First-principles data

- Mg2Sc3Ag3 [P-1]: HISS density of states within about 0.4 eV of the Fermi level 0.500 states/eV per atom
- IrAl3 [P63/mmc], As(Ir) defect, x_As = 25%: r2SCAN density of states within about 0.4 eV of the Fermi level 0.228 states/eV per atom
- Sc6Ru5Co [Immm]: PBEsol density of states within about 0.4 eV of the Fermi level 0.906 states/eV per atom, shear modulus (Hill average) 59.55 GPa, Young's modulus (Hill average) 158.0 GPa, Poisson's ratio (Hill average) 0.327, longitudinal speed of sound in a polycrystal 5.602 km/s, transverse speed of sound in a polycrystal 2.843 km/s
- ScHfZr6 [Amm2], Hf(Sc)^× defect, periodic cell with 32 atoms: r2SCAN+SOC density of states within about 0.4 eV of the Fermi level 0.875 states/eV per atom
- WTiO4 [Pmc21]: LDA density of states within about 0.4 eV of the Fermi level 0.465 states/eV per atom
- CaZn3Ga [Fmm2]: PBEsol density of states within about 0.4 eV of the Fermi level 0.416 states/eV per atom
- Ir3PtNi4Si8 [Pm]: OFR2 density of states within about 0.4 eV of the Fermi level 0.249 states/eV per atom
- ZrCuGe [I4/mmm], Ga(Ge) defect, x_Ga = 10%: HSE06 density of states within about 0.4 eV of the Fermi level 0.276 states/eV per atom
- Mg3ScPt12 [P4/mmm], Mg(Pt)^× defect (site 5 of 5), periodic cell with 32 atoms: HSE06 density of states within about 0.4 eV of the Fermi level 0.540 states/eV per atom
- Sc2RuNi [Fm-3m], Zr(Sc) defect, 1 out of 16: r2SCAN+SOC density of states within about 0.4 eV of the Fermi level 0.447 states/eV per atom
- Fe5Co6Si [Immm]: PBEsol+SOC density of states within about 0.4 eV of the Fermi level 0.880 states/eV per atom, largest spin moment on one atom 2.710 μB, largest orbital moment on one atom, in size 0.058 μB
- HfCuZn [P31m], Pd(Cu) defect (next to 6 Hf and 3 Zn), 1 out of 9: PBEsol density of states within about 0.4 eV of the Fermi level 0.608 states/eV per atom
- Cu3Si [Pmmn], V(Cu)^× defect (site 2 of 2), periodic cell with 32 atoms: PBEsol density of states within about 0.4 eV of the Fermi level 0.279 states/eV per atom
- Ca2LaAl9 [C2/m], neutral Ca vacancy, 36-atom cell: r2SCAN density of states within about 0.4 eV of the Fermi level 0.437 states/eV per atom
- ZrTiTa2N4 [Pmm2], Ta(Ti)^× defect, periodic cell with 32 atoms: MS-PBEl density of states within about 0.4 eV of the Fermi level 0.341 states/eV per atom
- Heusler TiCo2Al [Fm-3m], Mo(Co) defect, 1 out of 16: PBEsol density of states within about 0.4 eV of the Fermi level 0.574 states/eV per atom, spin polarisation near the Fermi level 21.32 %, net spin moment of the cell 4.596 μB, largest spin moment on one atom 0.540 μB
- Hf3Nb2Mo3C4 [P3m1], W(Mo) defect (site 2 of 3), 1 out of 12: PBEsol density of states within about 0.4 eV of the Fermi level 0.685 states/eV per atom
- Mg4AuZn3 [R-3m], Pd(Au) defect, 1 out of 4: LDA density of states within about 0.4 eV of the Fermi level 0.298 states/eV per atom
- Zr2Si [I4/mcm], La(Zr) defect, 1 out of 16: vdW-DF3-opt2 density of states within about 0.4 eV of the Fermi level 0.696 states/eV per atom
- Ca3HfPd4 [P4/mmm], Zr(Hf) defect, 1 out of 4: PBEsol (remark: doubtful) density of states within about 0.4 eV of the Fermi level 0.510 states/eV per atom
- Cu2Sb-type MnAlGe [P4/nmm], Fe substituting for Al, 1 in 8: PBEsol density of states within about 0.4 eV of the Fermi level 0.531 states/eV per atom, spin polarisation near the Fermi level -19.71 %, net spin moment of the cell 16.4 μB, largest spin moment on one atom 2.160 μB
- fcc Ir, Re(Ir) defect, x_Re = 6.25%: MS-PBEl density of states within about 0.4 eV of the Fermi level 0.901 states/eV per atom
- Zr2NiPdBi2 [Pmm2]: r2SCAN+D3(BJ) density of states within about 0.4 eV of the Fermi level 0.648 states/eV per atom, energy of mixing from ZrNiBi and ZrPdBi in the Pmma structure 16.93 meV/atom
- Sn2Ge5C [Pm], Sn(i)^× defect, periodic cell with 32 atoms: r2SCAN density of states within about 0.4 eV of the Fermi level 0.195 states/eV per atom
- NbSe2 [P63/mmc], Ir(Nb) defect (site 2 of 2), 1 out of 12: HSE12 density of states within about 0.4 eV of the Fermi level 0.458 states/eV per atom
- Pd2Si [P31m], Au(Pd) defect (4-fold site), 1 out of 18: r2SCAN density of states within about 0.4 eV of the Fermi level 0.173 states/eV per atom
- Ge3C [Imm2]: GFN1-xTB (tight binding) density of states within about 0.4 eV of the Fermi level 0.069 states/eV per atom, shear modulus (Hill average) 50.05 GPa, Young's modulus (Hill average) 128.3 GPa, highest zone-centre vibration of the computed cell 518.0 cm⁻¹, energy of mixing from Ge and C in the P63/mmc structure 699.3 meV/atom, Poisson's ratio (Hill average) 0.282
- TiPd2 [I4/mmm]: r2SCAN density of states within about 0.4 eV of the Fermi level 0.596 states/eV per atom
- gamma′-Pt3Al, Pd(Al) defect, x_Pd = 25%: MS0 density of states within about 0.4 eV of the Fermi level 0.783 states/eV per atom
- Zr5Ti4Ir4 [I4/m]: r2SCAN+SOC density of states within about 0.4 eV of the Fermi level 0.875 states/eV per atom
- Pt5NiP [P4/mmm], Sb(P) defect, 1 out of 4: r2SCAN (remark: not the ground state; doubtful) density of states within about 0.4 eV of the Fermi level 1.044 states/eV per atom
- TiSi2 [P3212], Zn(Ti) defect, 1 out of 9: SCAN+rVV10 (remark: doubtful: the average over energy may be far from the value at the Fermi level itself, and can even change the other way) density of states within about 0.4 eV of the Fermi level 0.365 states/eV per atom